Simulation summary

Crystal, Space group, Case, Method, Result, experiment
AgCs, P213, -, r2SCAN, density 4.38 g/cm³; cohesive energy 1.60 eV/atom, -
half-Heusler MnPdTe, -, -, r2SCAN, density 7.64 g/cm³; energy above competing phases 55 meV/atom; cohesive energy 3.66 eV/atom; states at Fermi level 0.02 per eV per atom, -
Sc2Hf3Ir3Cu2Sn2Sb3, P3m1, -, r2SCAN, density 10.56 g/cm³; energy above competing phases 41 meV/atom; cohesive energy 5.53 eV/atom; states at Fermi level 0.12 per eV per atom, -
Hg2Cd5Zn2Te3Se6, P1, -, r²SCAN+rVV10, density 6.21 g/cm³; energy above competing phases 37 meV/atom; cohesive energy 2.52 eV/atom, -
Ni2Th, Cmmm, non-spin-polarized, r2SCAN, density 10.68 g/cm³; cohesive energy 5.45 eV/atom; states at Fermi level 1.036 per eV per atom, -
SeTl2, P63/mmc, -, r²SCAN+rVV10, density 8.29 g/cm³; energy above competing phases 32 meV/atom; cohesive energy 2.86 eV/atom; states at Fermi level 0.08 per eV per atom, "SeTl2 (phase not stated): cohesive energy = 2.37 eV per atom (heats of formation); SeTl2 (tetragonal, P4/n): density = 9.05 g/cm³"
Ge2W, I4/mmm, -, r2SCAN, density 12.10 g/cm³; energy above competing phases 127 meV/atom; cohesive energy 5.12 eV/atom; states at Fermi level 0.19 per eV per atom, "density = 12.1 g/cm³ (MoSi2 type, X-ray density, Ge-rich limit of homogeneity range, X-ray powder diffraction)"
AgC2Hf4S4, P2/m, -, r2SCAN, density 8.39 g/cm³; cohesive energy 6.34 eV/atom; states at Fermi level 0.153 per eV per atom, -
Pd4Be19, P-43m, no spin, r²SCAN+rVV10, density 4.65 g/cm³; cohesive energy 4.22 eV/atom; states at Fermi level 0.146 per eV per atom, -
InLiS5Zn3, P1, -, r²SCAN+rVV10, density 3.88 g/cm³; energy above competing phases 20 meV/atom; cohesive energy 3.48 eV/atom, -
Cl2Hf, P63/mmc, -, r²SCAN+rVV10, density 6.66 g/cm³; energy above competing phases 13 meV/atom; cohesive energy 4.98 eV/atom, -
C2N2Se, Cmce, -, r²SCAN+rVV10, density 2.16 g/cm³; energy above competing phases 731 meV/atom; cohesive energy 4.83 eV/atom, -
CoFeGaNi, F-43m, -, r2SCAN, density 8.60 g/cm³; cohesive energy 4.48 eV/atom; states at Fermi level 0.451 per eV per atom, -
Ag31AuF40Li8, P1, -, r2SCAN, density 7.05 g/cm³; energy above competing phases 24 meV/atom; cohesive energy 3.28 eV/atom, -
MnNi2Sn2, P-3m1, -, r2SCAN, density 8.21 g/cm³; energy above competing phases 15 meV/atom; cohesive energy 4.00 eV/atom; states at Fermi level 0.27 per eV per atom, -
Hf2Re6Y, Cmcm, -, r2SCAN, density 16.40 g/cm³; energy above competing phases 10 meV/atom; cohesive energy 7.26 eV/atom; states at Fermi level 0.67 per eV per atom, -
Zr16TlPbC8Te6, Amm2, -, PBEsol, density 7.99 g/cm³; energy above competing phases 29 meV/atom; states at Fermi level 0.29 per eV per atom, -
Ni2O7Y2, Fd-3m, -, r2SCAN, density 5.73 g/cm³; energy above competing phases 16 meV/atom; cohesive energy 5.68 eV/atom, -
Sc10Zr5Ru10Ag9Al, I4, -, r2SCAN, density 7.88 g/cm³; energy above competing phases 22 meV/atom; cohesive energy 5.14 eV/atom; states at Fermi level 0.28 per eV per atom, -
Zn11InTe8Se4, P1, -, r²SCAN+rVV10, density 5.61 g/cm³; energy above competing phases 57 meV/atom; cohesive energy 2.73 eV/atom, -
PoSe3Zn4, I-42m, -, r2SCAN, density 5.94 g/cm³; cohesive energy 2.64 eV/atom, -
CuO2Rb3, P41212, -, r²SCAN+rVV10, density 4.28 g/cm³; energy above competing phases -72 meV/atom; cohesive energy 3.22 eV/atom, -
Nb2O5, Pnma, -, r2SCAN, density 3.53 g/cm³; cohesive energy 6.70 eV/atom, "Nb2O5 (monoclinic): density = 4.6 g/cm³; Nb2O5 (phase not stated): cohesive energy = 6.85 eV per atom (atomization enthalpy at 298 K, from measured heats, thermochemical cycle)"
Ra2Hf6N9, P21/c, -, r2SCAN, density 10.49 g/cm³; energy above competing phases -8 meV/atom; cohesive energy 6.65 eV/atom; states at Fermi level 0.23 per eV per atom, -